According to r2SCAN+D4, the BaGaAlTe₄(100) surface (P4/nbm) (thickness t = 8.4 Å) has a CBM depth below vacuum of 3.71 eV. At the PBEsol level, the Pb₂CdSnTe₄(112̄0) surface (R3m) (thickness t = 8.9 Å) shows a CBM depth below vacuum of 4.04 eV. At the r²SCAN level, the Pb₂Cd₂S₃Te(010) surface (Cm) (thickness t = 4.1 Å) shows a CBM depth below vacuum of 2.76 eV. According to LDA, a two-dimensional structure of SbS₂ (C2/m) (2 layers thick) (remark: doubtful) has a CBM depth below vacuum of 4.23 eV. According to sX-LDA, a two-dimensional structure of CaPb₂Br₆ (C2/m) (2 layers thick) has a CBM depth below vacuum of 3.86 eV. According to HSE06, a (101) slab of RbCaCl₃ (rubidium calcium trichloride) (P4/mbm) (thickness t = 6.5 Å) has a CBM depth below vacuum of 1.20 eV. According to rMS-RPBEl, a two-dimensional structure of TiMo₂S₃Se₃ (Cm) (2 layers thick) (remark: doubtful) has a CBM depth below vacuum of 5.41 eV. At the OFR2 level, the (101) surface of MgLa2P2 (P4/mbm) (10.6 Å film) shows a CBM depth below vacuum of 3.01 eV. According to rev-vdW-DF2, a sheet of BiSb3SeTe5 (Cm) (2 layers) (remark: doubtful) has a CBM depth below vacuum of 4.54 eV. According to HSEsol+SOC, the Cs₂PdTe₂(010) surface (Immm) (thickness t = 8.2 Å) has a CBM depth below vacuum of 2.52 eV. According to HISS, a (100) slab of Si (elemental silicon) (P2₁/m) (H-terminated 14.2 Å slab) has a CBM depth below vacuum of 3.78 eV. According to WC, the (100) surface of SrLaAgSe3 (P21/m) (22.9 Å film) has a CBM depth below vacuum of 3.79 eV. At the HSE06 level, the AgCdInSe₃(010) surface (Cm) (thickness t = 10.7 Å) shows a CBM depth below vacuum of 4.28 eV. At the PBEsol level, the In₃AlN₃P(112̄0) surface (P3m1) (thickness t = 7.1 Å) shows a CBM depth below vacuum of 4.49 eV. At the rSCAN level, a two-dimensional structure of AlB₃N₂P₂ (Cm) (2 layers thick) (remark: doubtful) shows a CBM depth below vacuum of 3.76 eV. According to PBEsol, the Sr₂Cu₂ZnO₂Se₂(100) surface (I4/mmm) (thickness t = 6.0 Å) has a CBM depth below vacuum of 3.30 eV. At the PBEsol level, the GaAl₂P₂Sb(010) surface (Cm) (thickness t = 10.0 Å) shows a CBM depth below vacuum of 4.53 eV. At the optB86b-vdW level, the Mg₅STe₄(100) surface (I4̄m2) (thickness t = 6.7 Å) (remark: doubtful: the cells may differ in a second way, such as a distortion that only some of them made, so their differences needn't come from the stated change) shows a CBM depth below vacuum of 3.49 eV. At the HSE06 level, a two-dimensional structure of Ca₂MnI₆ (R3̄) (2 layers thick) shows a CBM depth below vacuum of 2.80 eV. According to r²SCAN, a (110) thin film of Ga₂PAs (thickness ≈ 10 Å) has a CBM depth below vacuum of 4.19 eV. According to LDA, the Ca₂MgO₃(112̄0) surface (P3̄m1) (thickness t = 9.7 Å) has a CBM depth below vacuum of 1.15 eV. At the r2SCAN+D3(BJ) level, a (001) slab of InP (indium(III) phosphide) (P4₂/mnm) (thickness t = 10.4 Å) shows a CBM depth below vacuum of 4.23 eV. Experiment gives InP (zincblende, F-43m) an electron affinity of 4.35 eV (300 K). According to PBEsol, the Ba₂HgAsBi(110) surface (Cmc2₁) (thickness t = 9.2 Å) has a CBM depth below vacuum of 2.08 eV. According to r2SCAN+D3(BJ)-ATM, the In₂GaP₂As(010) surface (Cm) (thickness t = 6.1 Å) has a CBM depth below vacuum of 4.55 eV.